{"formula": "orthorhombic nickel monosilicide", "sg": "Pnma, No. 62", "case": "Ga interstitial", "xc": "r2SCAN", "change of the cell's net moment with one Ga atom added [μB]": 0.00}